Computed values

Calculations on CsNaZnS2 (C2/c) with r2SCAN meta-GGA yield a direction-averaged hole mass mh (harmonic mean) of 0.909 m_e.
With HSE06 hybrid DFT, we obtain for tetragonal PtPdGeSi (P4mm, #99) a bulk modulus B of 167 GPa.
Calculations on RuPdSb (F-43m) with MS1 yield an enthalpy of formation of -0.10 eV/atom.
With r²SCAN+D3(BJ), we obtain for Kr (R-3m) a median ħω of optical transitions of 13.59 eV and an energy relative to hcp of 0.01 meV per atom.
Calculations on tetragonal Ca5Au4Mg (P4/mmm, #123) (uniaxially strained by -1.2% along [001]) with r2SCAN meta-GGA yield a density of states N(E) averaged over approximately EF ± 0.2 eV of 0.646 states/eV per atom, a strain energy per atom of 0.496 meV per atom and a uniaxial tensile stress (negative in compression) of -0.496 GPa.
With r2SCAN meta-GGA, we obtain for CdHg3MgTe5 (R3m) (at 4.5 GPa) a computed band gap Eg of 0.35 eV.
With SevenNet-0 (machine-learned potential), we obtain for rhombohedral Sc3Co4Cu (R-3m, #166) a GH of 43.06 GPa, an isotropic Young's modulus in the Voigt–Reuss–Hill (VRH) scheme of 119.1 GPa, an elastic stiffness coefficient c11 of 237.4 GPa, an elastic stiffness coefficient c12 of 150.9 GPa, an elastic stiffness coefficient c13 of 133.8 GPa and an elastic stiffness coefficient c33 of 217.6 GPa.
Calculations on orthorhombic ZrGeSiN4 (Imma, #74) ((001) in-plane biaxial strain of +1%, no out-of-plane cell relaxation) with DFT (PBEsol) (remark: doubtful) yield a direction-averaged hole mass mh (harmonic mean) of 0.728 m_e.
With DFT (PBEsol), we obtain for tetragonal Ce2AsCl2I (P4mm, #99) (uniaxially strained by +1% along [001]) a maximum atom-resolved spin moment of 0.919 Bohr magnetons, a strain energy per atom of 0.619 meV per atom, a uniaxial tensile stress (negative in compression) of 0.898 GPa, a density of states N(E) averaged over approximately EF ± 0.2 eV of 2.793 states/eV per atom and a degree of spin polarisation around EF of 96.25 %.
Calculations on orthorhombic K2Pd2CoS4 (Fmmm, #69) (ferromagnetic configuration) with DFT (PBEsol) yield a length of lattice vector a of 6.229 Å, a b-axis length of 9.791 Å, a cell parameter along the c axis of 13.05 Å, a theoretical density of 3.991 g/cm^3 and an avg. NN distance rNN of 2.481 Å.
With PET-OMAD-S (machine-learned potential), we obtain for tetragonal MgAg5Zn2 (I4/mmm, #139) (remark: without LO-TO splitting) an ω_max(Γ) of 261 cm⁻¹.
Calculations on tetragonal K2IrBr5 (P4/mmm, #123) with MACE-MPA-0 (machine-learned potential) yield a mean atomic volume of 35.3 Å3/atom.
With MACE-MPA-0 (machine-learned potential), we obtain for tetragonal MnRuSi4 (P4/mmm, #123) an enthalpy of formation of -0.39 eV/atom.
Calculations on tetragonal Ti2Ni4CdGa (P4/mmm, #123) (at the lattice parameters of Ti2Ni4InGa) with DFT (PBEsol) yield a lowest q = 0 optical phonon frequency ν_opt (minus sign if imaginary) of 76.37 cm⁻¹.
With HSE06 hybrid DFT, we obtain for TiCu5 (F-43m) a density of states N(E) averaged over approximately EF ± 0.2 eV of 0.487 states/eV per atom.
Calculations on tetragonal Ca2Ir4InSi3 (P-4m2, #115) with SevenNet-l3i5 (machine-learned potential) yield a mean atomic volume of 18.2 Å3/atom.